Calculated properties

Pt2Co2SiTi3 (space group Pm)
functional: PET-OMat-S (machine-learned potential)
remark: without LO-TO splitting
highest Γ-point phonon frequency: 372 cm⁻¹

AuAsO2 (space group #166)
functional: PET-OMat-S (machine-learned potential)
stiffness matrix element C44: 10.17 GPa
Poisson's ratio (Voigt–Reuss–Hill average): 0.400
longitudinal sound velocity vl (polycrystalline): 3.974 km/s
S-wave velocity of the polycrystalline material: 1.621 km/s
Debye temperature from elastic wave velocities: 222.2 K

PbHgI4 (space group R-3m)
functional: PBE+rVV10L
V/N: 40 A^3/atom

TaNbO5 (space group #63)
functional: vdW-DF-cx
remark: doubtful
mh* (harmonic average over directions): 1.435 m0